Simulation summary

Formula, Method, Remark, "log10 of the reverse rate constant in s⁻¹ at 300 °C, per site at unit coverages"
surface reaction Si3H8* + F* → SiH3SiH2SiH2* + HF* on the Si-terminated Mo3Si(110) surface, harmonic transition-state theory on optB88-vdW//rev-vdW-DF2, the same calculation in rev-vdW-DF2 missed its lab check on barriers; an adsorbate has partly split, 7.8
the reaction TiI4* + SiH3* → TiI3* + SiH3I* on Si-terminated C54-TiSi2(111), harmonic transition-state theory on optB88-vdW//rev-vdW-DF2, the same calculation in rev-vdW-DF2 missed its lab check on barriers; a pose with a barely broken bond is lower, 7.0